Calculated properties

Task: estimate the PET-OMAD-S (machine-learned potential) result for Zn₂Ag₈Sc [C2/m, #12].
Answer: ΔHf -0.12 eV/atom

Q: What does hybrid DFT (HSE06) give for SnAu₅Ag₃ [Imm2, #44]?
A: The ΔHf is -0.06 eV/atom.

Task: estimate the MACE-MPA-0 (machine-learned potential) result for AlY₃La₄O₁₂ [P1̄, #2].
Answer: ΔHf -3.53 eV/atom

Task: estimate the BEEF-vdW result for Pt5Cu7 [C2/m] (remark: doubtful: it includes the strain energy of another functional's geometry).
Answer: ΔHf -0.10 eV/atom

Q: What does BEEF-vdW give for Sn₃TaSSe₇ [Pm, #6]?
A: The ΔHf is -0.45 eV/atom.

Task: estimate the DFT-PBEsol result for Pd₂LaMg₂ [I4/mmm, #139].
Answer: ΔHf -0.61 eV/atom

Q: What does AM05 give for Mg2SbAsTe4Br2 [Cm]?
A: The ΔHf is -0.61 eV/atom.

Task: estimate the PET-OMat-S (machine-learned potential) result for InAl3P4 [Cm].
Answer: ΔHf -0.51 eV/atom

Q: What does SCAN+rVV10 give for Sc₄N₂Se₃ [C2/m, #12] (remark: doubtful: it includes the strain energy of another functional's geometry)?
A: The ΔHf is -2.01 eV/atom.

Q: What does DFT-PBEsol give for Li₄CaAsP [P2/m, #10]?
A: The ΔHf is -0.84 eV/atom.

Task: estimate the MACE-MPA-0 (machine-learned potential) result for Sn₂CuPd [P3̄m1, #164].
Answer: ΔHf -0.27 eV/atom

Task: estimate the r2SCAN+rVV10 result for Cs₃F₂Cl [P3̄m1, #164].
Answer: ΔHf -2.70 eV/atom

Q: What does rMS-RPBEl give for AlFeRuTa [F4̄3m, #216] (remark: doubtful: it includes the strain energy of another functional's geometry)?
A: The ΔHf is -0.60 eV/atom.

Q: What does DFT (r2SCAN) give for Pd₂Ge [I4/mmm, #139]?
A: The ΔHf is -0.45 eV/atom.

Task: estimate the hybrid DFT (HSE06) result for Ru3Pd4 [C2/m].
Answer: ΔHf 0.17 eV/atom

Q: What does DFT-PBEsol give for FeCrVSi [F4̄3m, #216]?
A: The ΔHf is -0.44 eV/atom.

Task: estimate the DFT-PBEsol result for Hf3ZrCo2 [Pmc21].
Answer: ΔHf -0.31 eV/atom

Task: estimate the DFT-PBEsol result for Zn₄Sc₅Mg [P4/mmm, #123].
Answer: ΔHf -0.31 eV/atom

Task: estimate the PET-MAD-S 1.6 (machine-learned potential) result for AlTa₆Ti₈ [R3̄, #148].
Answer: ΔHf 0.00 eV/atom

Q: What does MACE-MPA-0 (machine-learned potential) give for Rb3Na6SbAs2O12 [I222]?
A: The ΔHf is -1.80 eV/atom.

Task: estimate the r2SCAN+D3(BJ)-ATM result for distrontium diphosphate [C2/m, #12].
Answer: ΔHf -2.99 eV/atom

Q: What does MS-PBEl give for GaPt₂Zr₂ [C2/c, #15] (remark: doubtful: it includes the strain energy of another functional's geometry)?
A: The ΔHf is -1.03 eV/atom.

Task: estimate the DFT-PBEsol result for Ag2AlGaS4 [I-4].
Answer: ΔHf -0.64 eV/atom

Task: estimate the DFT (LDA) result for IrRhZnGa [F-43m] (remark: doubtful: it includes the strain energy of another functional's geometry).
Answer: ΔHf -0.49 eV/atom